Simulation summary

r2SCAN predicts that the (In_Zn + In_Zn) complex in ZnO has a lowest obtained energy ΔE_min at 4.56 Å defect spacing and charge +2, measured from the closest-pair configuration of -0.14 eV.
r2SCAN gives the (O_P + Se_P) complex in InP a lowest obtained energy ΔE_min at 5.91 Å defect spacing and charge +2, measured from the closest-pair configuration of -0.07 eV.
r2SCAN gives C on O's site next to Nb on Zr's site in monoclinic ZrO2 (space group P21/c) a lowest obtained energy ΔE_min at 4.63 Å defect spacing and charge -1, measured from the closest-pair configuration of 1.01 eV and a lowest obtained energy ΔE_min at 4.94 Å defect spacing and charge -1, measured from the closest-pair configuration of 1.03 eV.
r2SCAN gives the (Mg_Ga + S_O) complex in β-Ga2O3 a lowest obtained energy ΔE_min at 3.53 Å defect spacing and charge -1, measured from the closest-pair configuration of -0.10 eV, a lowest obtained energy ΔE_min at 3.65 Å defect spacing and charge -1, measured from the closest-pair configuration of -0.12 eV and a lowest obtained energy ΔE_min at 4.4 Å defect spacing and charge -1, measured from the closest-pair configuration of -0.10 eV.